MgZr3N4 [I4/mmm]
functional: MACE-MPA-0 (machine-learned potential)
volume per atom: 11.8 Å³ per atom

gamma-Cu3Sn [Fm-3m], at p = 12 GPa
functional: r²SCAN
unit-cell parameter a: 5.931 Å
theoretical density: 9.851 g cm⁻³
average nearest-neighbor distance: 2.568 Å
minimum first-shell coordination distance d_min of Sn: 2.568 Å
longest Sn–neighbour distance in the first coordination sphere: 2.568 Å
volumetric change: -7.513 %
observed: Cu3Sn (orthorhombic Cu3Ti type, Pmmn) at ambient pressure: density 8.9 g/cm³; Cu3Sn (γ, cF16, Fm-3m) at ambient pressure: a = 6.11 Å

Nb2Co4AlGa [I-4m2]
functional: PET-OMat-S (machine-learned potential)
formation energy: -0.25 eV/atom

ZrSe2O6 [P-3m1]
functional: HSE06+D3
remark: doubtful: it relaxed to a cell whose proportions differ from the given one's by over 8%
electron band mass: 0.89 m₀

Mg5STe4 [Imm2]
functional: GW (G0W0 from r²SCAN)
calculated VBM–CBM gap: 3.57 eV

TaTi2 [Fd-3m]
functional: PBEsol
D(E) averaged from about 0.2 eV below to about 0.2 eV above E_F: 1.817 states/eV per atom
spin polarisation near the Fermi level: 6.07 %
Voigt–Reuss–Hill shear modulus: 8.84 GPa
E_Hill: 25.97 GPa
c11: 172.4 GPa
c12: 119.9 GPa

MoCrIr6 [P4/mmm]
functional: PBEsol+DMFT
calculated VBM–CBM gap: 0.00 eV

Mn2Co4AlGe [P4/mmm], under uniaxial strain of +1.5% in the [001] direction
functional: r²SCAN
calculated VBM–CBM gap: 0.00 eV